Computed values

A15 Nb3Pb | PBE | total magnetic moment per atom 0.00 Bohr magnetons per atom
monoclinic CeYNp2O6 (Pm, No. 6) | r²SCAN | maximum local magnetic moment 3.28 μ_B | μ0M 0.70 T | energy gain of the FM state over the most stable alternative spin configuration 1 meV per magnetic atom
orthorhombic MgS2O7 (magnesium pyrosulfate) (P212121, No. 19) | r²SCAN | volume 13.2 A^3/atom
rhombohedral Na2CuIr2S5 (R3m, No. 160) | r²SCAN | crystallographic density Dx 6.00 g/cc | decomposition energy (negative if stable) 103 meV atom⁻¹ | atomization energy per atom 4.16 eV atom⁻¹ | electronic DOS g(EF) 0.41 per eV per atom